Simulation summary

P-3m1 TiTe2(0001) on Fm-3m PbSe(111); r2SCAN+rVV10; shortest distance across: 3.29 Å; interface dipole: 0.667 eV
NiAs-type RhTe (10-11) covered by bcc Li (110), coincidence cell 4; r2SCAN+rVV10; work of separation: 1.44 J/m²; shortest distance across: 2.44 Å; contact potential: -1.40 eV
1L-In2Se3-tet/1L-GaS; r2SCAN+rVV10; binding energy: 11.9 meV/Å²; spacing: 3.54 Å; interface dipole: 0.0276 eV
trigonal magnesium cadmium oxide Mg₂CdO₃ (P-3m1, #164); DFT (r2SCAN); density: 5.49 g/cm³; energy above competing phases: 53 meV/atom; cohesive energy: 4.52 eV/atom
cubic TaC (100)/chalcopyrite CuAlTe₂ (001) interface; r2SCAN+rVV10 with HSE06 band edges (remark: this method failed a lab check: a barrier's change between two metals on one substrate); electron barrier: 1.11 eV; hole barrier: 1.00 eV
tetragonal CaMoO₄ (101) covered by antifluorite Na₂O (111), coincidence cell 2; r2SCAN+rVV10; work of separation: 0.824 J/m²; shortest distance across: 2.16 Å; interface dipole: -0.403 eV
P6/mmm ZrB2(0001) on I41/amd BaCu2O2(112); r2SCAN+rVV10 (remark: this method failed a lab check: work of separation); work of separation: 3.75 J/m²
cubic Mg₂Ge (110)/olivine-type BeAl₂O₄ (010); r2SCAN+rVV10 with HSE06 band edges; valence offset (film less substrate): 5.08 eV; conduction offset (film less substrate): -2.90 eV
tetragonal Y₂BiO₂ (001) covered by fcc Al (100), coincidence cell 4; r2SCAN+rVV10; work of separation: 2.22 J/m²; shortest distance across: 2.99 Å; contact potential: 0.222 eV
fcc Au (111)/monoclinic BiO₂ (111) interface, coincidence cell 2; r2SCAN+rVV10 with HSE06 band edges (remark: this method failed a lab check: a barrier's change between two metals on one substrate); electron barrier: 0.232 eV; hole barrier: 2.08 eV
monolayer GaSe/PtTe₂; r2SCAN+rVV10; unrelaxed work of separation: 0.226 J/m²; spacing: 3.62 Å; work function of the contact: 4.42 eV; change of vacuum level on adding the sheet: -0.0876 eV
junction between Zn₀.₃₁₂₅Cd₀.₆₈₇₅Se and Hg₀.₆₈₇₅Mg₀.₃₁₂₅Se, (001) orientation, at the in-plane lattice constant of InP; HSE06+SOC; electron barrier from the first layer into the second: -0.663 eV; hole barrier from the first layer into the second: -0.233 eV; calculated first layer's gap: 1.56 eV; calculated second layer's gap: 0.660 eV